Computed values

| Crystal | Space group | System | Theory | Remark | Result |
|---|---|---|---|---|---|
| hexagonal TiB2 | - | CB electrons | r²SCAN with spin–orbit coupling | The undoped crystal's own electrons and holes change the coefficient by 10 μV/K or more up to 10²¹ per cm³ at 300 K, up to 10²¹ at 600 K and up to 10²¹ at 900 K, and the second set's often at heavier doping and lower temperature too. Those values hang on the overlap, and on giving electrons and holes the same relaxation time. r2SCAN can close a real gap | Seebeck coefficient at 300 K (doping 1e+18 per cm³) -18 μV/K; Seebeck coefficient at 300 K (doping 1e+19 per cm³) -18 μV/K; Seebeck coefficient at 300 K (doping 1e+20 per cm³) -17 μV/K; Seebeck coefficient at 300 K (doping 1e+21 per cm³) -16 μV/K |
| hexagonal YAgSn | P63mc | - | HSE06 with spin–orbit coupling | - | undoped conductivity over relaxation time (a, 300 K) 92 ×10¹⁸ per Ω m s; undoped conductivity over relaxation time (a, 600 K) 92 ×10¹⁸ per Ω m s; undoped conductivity over relaxation time (a, 900 K) 93 ×10¹⁸ per Ω m s; undoped conductivity over relaxation time (c, 300 K) 35 ×10¹⁸ per Ω m s; undoped conductivity over relaxation time (c, 600 K) 36 ×10¹⁸ per Ω m s; undoped conductivity over relaxation time (c, 900 K) 38 ×10¹⁸ per Ω m s |